Calculated properties

[HSE06 ΔSCF on r2SCAN geometries] low-density a-InGaZnO4 (ρ = 4.75 g/cm³), O atom (neighbours Zn at 1.89 Å (which has 3 O), Ga at 1.92 Å (4 O), Ga at 2.13 Å (5 O), In at 2.22 Å (5 O); 1.81 Å from the defect) at an O vacancy (charge +2; the missing O was bonded to 1 In, 1 Ga and 2 Zn; nearest metals Zn at 2.0 Å, Ga at 2.1 Å, Zn at 2.1 Å, In at 2.9 Å and Zn at 3.1 Å) (remark: not checked against measurements; a learned potential made the glass; without the cell's charged background, about 0.2 eV higher per unit of positive charge): core-level O 1s binding-energy shift (relative to its element's mean in the defect-free film) = 0.86 eV